Computed values

formula, space group, system, functional, result
wurtzite ZnO, P63mc, Ag on Zn's site next to Ga on Zn's site, r2SCAN, (+/0) donor level above the valence band 0.13 eV
Cu2SrO3(001), "Cmmm, #65", half a plane of Sr termination above Cu2O3, r2SCAN, surface energy per unit area 0.84 J/m²
NbGaO4(100), "C2/m, #12", "O termination above Nb, from the bulk band edges", r2SCAN, E_vac − E_CBM 6.09 eV
CrPdO2 delafossite, -, -, r²SCAN+U, mean atomic volume 11.2 Å³ per atom